{"formula": "GaN: GaN with 4 H added, structure f13098", "xc": "PBEsol", "E − E_start [eV]": -3.60}
{"formula": "HfO2: monoclinic HfO2 with 1 N and 1 Si added, and 1 O removed, in charge state +2, structure 1538c5", "xc": "PBEsol", "E − E_start [eV]": 0.14}
{"formula": "Al2O3: the α-Al2O3(0001) surface with 1 O and 3 H added, structure b981cb", "xc": "PBEsol", "E − E_start [eV]": -3.14}
{"formula": "Si: silicon with 3 B and 1 Ga added, and 3 Si removed, structure f6c3f0", "xc": "r2SCAN", "E − E_start [eV]": -0.60}